DFT results

crystal & space group & functional & remark & calculated E$_g$ [eV] \\
\hline
CsRbH$_2$Se$_2$ & Pm & WC & - & 2.6 \\
RbNaH$_2$Cl$_4$ & I422 & rSCAN & - & 5.6 \\
CaEuPdPtGe$_6$ & Amm2 & HSE & - & 0.0 \\
La$_2$MnO$_2$ & I4/mmm & HSE & not the ground state & 0.0 \\